Q: What does optPBE-vdW give for Sn3GeS2Se6 (P3m1) (+2.4% uniaxial strain along [1-100])?
A: The energy relative to the unstrained cell is 3.723 meV/atom and the uniaxial stress, positive in tension is 1.929 GPa.

Q: What does vdW-DF3-opt2 give for Heusler TiCu2Al?
A: The formation energy is -0.3 eV per atom.

Task: estimate the r2SCAN+D3(BJ)-ATM result for AlB2-type zirconium diboride.
Answer: resistivity times mean free path, ρλ (along c) 24.09 10⁻¹⁶ Ω m²

Task: estimate the DFT (PBEsol) result for rhombohedral AlPtS2 (aluminum platinum sulfide) (R-3m).
Answer: density of states within about 0.2 eV of the Fermi level 0.464 states/eV per atom, mean Fermi velocity 4.490 10⁵ m/s, shear modulus (Hill average) 33.37 GPa, Young's modulus (Hill average) 90.31 GPa, elastic constant C11 103.7 GPa and elastic constant C12 71.41 GPa

Task: estimate the DFT (r2SCAN) result for orthorhombic Cs2CaICl3 (Immm).
Answer: highest zone-centre vibration of the computed cell 255.8 cm⁻¹

Q: What does DFT (PBEsol) give for triclinic CaBr3 (calcium bromide) (P-1)?
A: The lowest optical phonon at the zone centre (negative if imaginary) is 37.55 cm⁻¹, the mean electronic relative permittivity is 4.331 and the long-wavelength refractive index (mean over directions) is 2.081.

Task: estimate the rVV10 result for rhombohedral Sr2GeI6 (R-3m).
Answer: mean electron effective mass 0.38 electron masses

Task: estimate the DFT (PBEsol) result for Ni3Ga2Al (P-3m1).
Answer: formation energy -0.5 eV per atom